DFT results

When Al-doped 4H-SiC (10^20.1 cm⁻³) grown at 2100 °C with an anion share of 1 is calculated with VASP (PBEsol), the base-10 logarithm of the hole concentration per cm³ is 19.57, the log10 of the compensating charge density in e/cm³ is 15.9 and the dopant chemical potential relative to saturation is -0.520 eV.